DFT results

With transition-state theory on ωB97M-V//r2SCAN+rVV10, we obtain for the etch step (*Ge)2(*GeH)Ge(SH) + HBr(g) → (*Ge)2GeBr(SH) + *GeH2 (HBr breaking the Ge-Ge dimer bond) on Ge(100)-(2×1), with one SH and one H on each dimer, and every SH on the same side of the row (at a site where one Ge atom starts bonded to S at 2.26, Ge at 2.45, Ge at 2.46, Ge at 2.50 Å, 1.28 nm² cell) (remark: r2SCAN+rVV10 missed its lab check on barriers; a lower path may exist) a log10 of the rate per empty site in s⁻¹ for gas-phase reactant at 1 Torr crossing the barrier at 25 °C of -16.8, a log10 of the rate per empty site in s⁻¹ for gas-phase reactant at 1 Torr crossing the barrier at 250 °C of -8.4, a log10 of the rate per empty site in s⁻¹ for gas-phase reactant at 1 Torr crossing the barrier at 600 °C of -3.8, a base-10 logarithm of the forward rate constant in s⁻¹ at 25 °C, with the adsorbed state as the initial state of -10.4 and a base-10 logarithm of the forward rate constant in s⁻¹ at 250 °C, with the adsorbed state as the initial state of -0.4. With transition-state theory on rev-vdW-DF2//r2SCAN+rVV10, we obtain for the reaction O-H* + SiH2Me2 → O-SiHMe2* + H2 (first ligand exchange) on α-cristobalite SiO2(101) with a single-silanol density of 4.9 nm⁻² (1.63 nm² cell) (remark: r2SCAN+rVV10 missed its lab check on barriers) a log10 reaction rate (s⁻¹ per free site, from the gas, 1 Torr, 100 °C) of -14.0, a log10 reaction rate (s⁻¹ per free site, from the gas, 1 Torr, 200 °C) of -10.8, a log10 reaction rate (s⁻¹ per free site, from the gas, 1 Torr, 300 °C) of -8.6, a log10 reaction rate (s⁻¹ per free site, from the gas, 1 Torr, 400 °C) of -7.1, a log_10 k(100 °C) for barrier crossing by the adsorbed reactant (k in s⁻¹) of -7.4 and a log_10 k(200 °C) for barrier crossing by the adsorbed reactant (k in s⁻¹) of -3.3. With transition-state theory on r2SCAN+rVV10, we obtain for the reaction Sb(CH3)3(g) → Sb(CH3)2* + CH3* (dissociative adsorption) at the two atoms of one dimer (bare Si and bare Si) on otherwise H-terminated Si(001)-(2×1) (2.36 nm² cell) (remark: this method missed its lab check on barriers) a log10 reaction rate (s⁻¹ per free site, from the gas, 1 Torr, 400 °C) of 0.9, a log10 reaction rate (s⁻¹ per free site, from the gas, 1 Torr, 600 °C) of 1.1, a log10 reaction rate (s⁻¹ per free site, from the gas, 1 Torr, 800 °C) of 1.2, a log10 reaction rate (s⁻¹ per free site, from the gas, 1 Torr, 1000 °C) of 1.4, a log_10 k(400 °C) for barrier crossing by the adsorbed reactant (k in s⁻¹) of 2.0 and a log_10 k(600 °C) for barrier crossing by the adsorbed reactant (k in s⁻¹) of 4.4.